DFT results

crystal & case & functional & remark & result \\
\hline
clean a-InGaZnO₄ slab & surface Ga atom (bonded to 4 O, and to F of the adsorbate; 1.7 Å below the adsorbate-free surface's top heavy atom) beside intact adsorbed XeF2, surface concentration Γ = 0.86 nm⁻² & PBEsol ΔSCF on r²SCAN+rVV10 geometries & its lab check passed, but had no case like this; one small patch, and a learned potential made the glass; at best metastable, as a reacted form is lower & binding energy offset of the gallium 2p3/2 photoemission peak from the substrate's own peak 0.00 eV \\
clean GaN(101̄0) surface & surface Ga atom (bonded to 3 N, and to Cl of the adsorbate; level with the adsorbate-free surface's top heavy atom) beside reacted SiH2Cl2 (split into ClH2Si (on Ga and N) and Cl (on Ga)), surface concentration Γ = 1.01 nm⁻² & r²SCAN ΔSCF on r²SCAN+rVV10 geometries & its lab check passed, but had no case like this; other products may be lower & binding energy offset of the gallium 2p3/2 photoemission peak from the substrate's own peak 0.91 eV; Ga 2p3/2 BE shift from the substrate line (initial-state part only) 0.69 eV; final-state relaxation term in BE(Ga 2p3/2) − BE(substrate Ga 2p3/2) 0.22 eV \\